Formula; Symmetry; System; Method; Result
beta-lithium gallate; -; -; AMSET without the carriers' screening of phonons (r²SCAN's bands fitted to HSE06's, with spin-orbit coupling); "n-type carrier mobility at 600 K computed with AMSET 22 cm²/Vs; AMSET-calculated power factor (PF) at 600 K, maximised over electron concentration 1.9 μW/(cm K²); AMSET thermopower at n = 10¹⁹ cm⁻³ and T = 600 K -241 μV/K; peak n-type ZT at 600 K with an assumed lattice thermal conductivity 0.10; electron mobility μe at 600 K along the second-highest-mobility axis (AMSET) 22 cm²/Vs; polar optical phonon scattering rate of electrons in the pure crystal at 600 K 164.5 per ps"
tetragonal ZnBeSi₂As₄; I4̄; -; AMSET without the carriers' screening of phonons (r²SCAN's bands fitted to HSE06's, with spin-orbit coupling); "n-type carrier mobility at 600 K computed with AMSET 224 cm²/Vs; AMSET-calculated power factor (PF) at 600 K, maximised over electron concentration 61.4 μW/(cm K²); AMSET thermopower at n = 10¹⁹ cm⁻³ and T = 600 K -394 μV/K; peak n-type ZT at 600 K with an assumed lattice thermal conductivity 1.75; electron mobility μe at 600 K along the second-highest-mobility axis (AMSET) 211 cm²/Vs; polar optical phonon scattering rate of electrons in the pure crystal at 600 K 18.0 per ps"
monoclinic CuNaSe₂; P2₁/c; temperature: 600, bands: hse06, carriers: electrons, doping: 19; AMSET without the carriers' screening of phonons (r²SCAN's bands fitted to HSE06's, with spin-orbit coupling); "n-type carrier mobility at 600 K computed with AMSET 26 cm²/Vs; electron mobility μe at 600 K along the second-highest-mobility axis (AMSET) 19 cm²/Vs; relative contribution of polar optical phonons to electron scattering in the pure crystal at 600 K 95 %; polar optical phonon scattering rate of electrons in the pure crystal at 600 K 91.1 per ps; μe (n = 10¹⁹ cm⁻³, 600 K, AMSET) 22 cm²/Vs; σ (AMSET, ne = 10¹⁹ cm⁻³, T = 600 K) 36 S/cm"
trigonal InSiTe₃; P3̄1m; -; AMSET without the carriers' screening of phonons (r²SCAN's bands fitted to HSE06's, with spin-orbit coupling); "n-type carrier mobility at 600 K computed with AMSET 43 cm²/Vs; AMSET thermopower at n = 10¹⁹ cm⁻³ and T = 600 K -370 μV/K; electron mobility μe at 600 K along the second-highest-mobility axis (AMSET) 41 cm²/Vs; polar optical phonon scattering rate of electrons in the pure crystal at 600 K 97.5 per ps; relative contribution of polar optical phonons to electron scattering in the pure crystal at 600 K 96 %; σ (AMSET, ne = 10¹⁹ cm⁻³, T = 600 K) 63 S/cm"
Ag2BeGeO4; I-4; -; AMSET without the carriers' screening of phonons (r²SCAN's bands fitted to HSE06's, with spin-orbit coupling); "n-type carrier mobility at 600 K computed with AMSET 21 cm²/Vs; AMSET-calculated power factor (PF) at 600 K, maximised over electron concentration 2.3 μW/(cm K²); AMSET thermopower at n = 10¹⁹ cm⁻³ and T = 600 K -241 μV/K; peak n-type ZT at 600 K with an assumed lattice thermal conductivity 0.12; electron mobility μe at 600 K along the second-highest-mobility axis (AMSET) 21 cm²/Vs; polar optical phonon scattering rate of electrons in the pure crystal at 600 K 228.5 per ps"
tetragonal GaAg₂BS₄; I4̄; -; AMSET without the carriers' screening of phonons (r²SCAN's bands fitted to HSE06's, with spin-orbit coupling); "n-type carrier mobility at 600 K computed with AMSET 86 cm²/Vs; AMSET-calculated power factor (PF) at 600 K, maximised over electron concentration 4.5 μW/(cm K²); AMSET thermopower at n = 10¹⁹ cm⁻³ and T = 600 K -203 μV/K; peak n-type ZT at 600 K with an assumed lattice thermal conductivity 0.23; electron mobility μe at 600 K along the second-highest-mobility axis (AMSET) 82 cm²/Vs; polar optical phonon scattering rate of electrons in the pure crystal at 600 K 73.4 per ps"
tetragonal Cd₂HgMgSe₄; I4̄2m; -; AMSET without the carriers' screening of phonons (r²SCAN's bands fitted to HSE06's, with spin-orbit coupling); "n-type carrier mobility at 600 K computed with AMSET 98 cm²/Vs; AMSET-calculated power factor (PF) at 600 K, maximised over electron concentration 3.1 μW/(cm K²); AMSET thermopower at n = 10¹⁹ cm⁻³ and T = 600 K -154 μV/K; peak n-type ZT at 600 K with an assumed lattice thermal conductivity 0.16; electron mobility μe at 600 K along the second-highest-mobility axis (AMSET) 97 cm²/Vs; polar optical phonon scattering rate of electrons in the pure crystal at 600 K 117.2 per ps"
orthorhombic Sc₂SeS₂; Fddd; temperature: 600, bands: hse06, carriers: electrons, doping: 19; AMSET without the carriers' screening of phonons (r²SCAN's bands fitted to HSE06's, with spin-orbit coupling); "n-type carrier mobility at 600 K computed with AMSET 20 cm²/Vs; electron mobility μe at 600 K along the second-highest-mobility axis (AMSET) 21 cm²/Vs; relative contribution of polar optical phonons to electron scattering in the pure crystal at 600 K 98 %; polar optical phonon scattering rate of electrons in the pure crystal at 600 K 177.1 per ps; μe (n = 10¹⁹ cm⁻³, 600 K, AMSET) 18 cm²/Vs; σ (AMSET, ne = 10¹⁹ cm⁻³, T = 600 K) 29 S/cm"
tetragonal AlCd₂AgS₄; I4̄; -; AMSET without the carriers' screening of phonons (r²SCAN's bands fitted to HSE06's, with spin-orbit coupling); "n-type carrier mobility at 600 K computed with AMSET 61 cm²/Vs; AMSET-calculated power factor (PF) at 600 K, maximised over electron concentration 3.4 μW/(cm K²); AMSET thermopower at n = 10¹⁹ cm⁻³ and T = 600 K -200 μV/K; peak n-type ZT at 600 K with an assumed lattice thermal conductivity 0.18; electron mobility μe at 600 K along the second-highest-mobility axis (AMSET) 62 cm²/Vs; polar optical phonon scattering rate of electrons in the pure crystal at 600 K 116.8 per ps"
rhombohedral AlHgSbTe; R3m; -; AMSET without the carriers' screening of phonons (r²SCAN's bands fitted to HSE06's, with spin-orbit coupling); "n-type carrier mobility at 600 K computed with AMSET 503 cm²/Vs; AMSET-calculated power factor (PF) at 600 K, maximised over electron concentration 5.3 μW/(cm K²); AMSET thermopower at n = 10¹⁹ cm⁻³ and T = 600 K -100 μV/K; peak n-type ZT at 600 K with an assumed lattice thermal conductivity 0.26; electron mobility μe at 600 K along the second-highest-mobility axis (AMSET) 495 cm²/Vs; polar optical phonon scattering rate of electrons in the pure crystal at 600 K 40.6 per ps"
orthorhombic SrGa₂S₄ (strontium thiogallate); Cccm; -; AMSET without the carriers' screening of phonons (r²SCAN's bands fitted to HSE06's, with spin-orbit coupling); "n-type carrier mobility at 600 K computed with AMSET 13 cm²/Vs; AMSET-calculated power factor (PF) at 600 K, maximised over electron concentration 4.6 μW/(cm K²); AMSET thermopower at n = 10¹⁹ cm⁻³ and T = 600 K -327 μV/K; peak n-type ZT at 600 K with an assumed lattice thermal conductivity 0.22; electron mobility μe at 600 K along the second-highest-mobility axis (AMSET) 12 cm²/Vs; polar optical phonon scattering rate of electrons in the pure crystal at 600 K 271.9 per ps"
rock-salt MgS; Fm-3m; -; AMSET without the carriers' screening of phonons (r²SCAN's bands fitted to HSE06's, with spin-orbit coupling); "n-type carrier mobility at 600 K computed with AMSET 23 cm²/Vs; AMSET-calculated power factor (PF) at 600 K, maximised over electron concentration 6.8 μW/(cm K²); AMSET thermopower at n = 10¹⁹ cm⁻³ and T = 600 K -319 μV/K; peak n-type ZT at 600 K with an assumed lattice thermal conductivity 0.30; electron mobility μe at 600 K along the second-highest-mobility axis (AMSET) 23 cm²/Vs; polar optical phonon scattering rate of electrons in the pure crystal at 600 K 209.6 per ps"